First-principles data

compound, space group, system, theory, result
orthorhombic NbKO₃, -, -2% strain applied along the [100] axis, DFT (PBE), "energy relative to the unstrained cell 3.954 meV/atom; uniaxial stress, positive in tension -4.568 GPa"
GaAlAsBi, I212121, -1% biaxial strain in the (001) plane, DFT (PBEsol), "energy relative to the unstrained cell 1.434 meV/atom; mean in-plane stress, positive in tension -0.808 GPa"